First-principles data

1. Nb3W4Mo (P4mm), (110) surface, 6.7 Å film: r²SCAN E_surf 3.1 J m-2
2. CaYPt2 (Amm2, orthorhombic), (010) surface plane, slab thickness = 9.6 Å: GGA-PBEsol E_surf 1.3 J m-2
3. Pd3AsSe (C2/m), (100) surface, 15.3 Å film: r2SCAN+rVV10 E_surf 0.8 J m-2
4. Cs3H2F (I4/mmm, tetragonal), (100) surface plane, slab thickness = 10.8 Å: PET-MAD-S 1.6 (machine-learned potential) E_surf 0.3 J m-2
5. AuSnAs (C2, monoclinic), (100) surface plane, slab thickness = 6.7 Å: HISS (remark: doubtful: it includes the strain energy of another functional's geometry) E_surf 0.4 J m-2
6. B2 RhGa (Pm-3m, cubic), (110) surface plane, slab thickness = 8.5 Å: r²SCAN E_surf 1.4 J m-2
7. YAgSe2 (P-3m1, trigonal), (10-10) surface plane, slab thickness = 13.9 Å: HISS (remark: doubtful: it includes the strain energy of another functional's geometry) E_surf 0.6 J m-2
8. MnFeAl2 (Fm-3m, cubic), (110) surface plane, slab thickness = 4.1 Å: HSE (remark: doubtful: it includes the strain energy of another functional's geometry) E_surf 1.0 J m-2